According to r2SCAN-D4//ωB97X-D3(BJ), the gas-phase dissociative ionization e⁻ + H2SO4 → SO2(OH) + OH⁺ + 2 e⁻ (parent molecule: sulfuric acid) (remark: not checked against measurements) has a thermochemical threshold at 0 K of 16.60 eV.

According to B2GP-PLYP-D3(BJ)//ωB97X-D3(BJ), the electron-induced heterolytic cleavage ReOF → ReO⁺ + F⁻ in the gas phase (remark: not checked against measurements; a ground state's spin is unsure) has a thermochemical threshold at 0 K of 11.30 eV.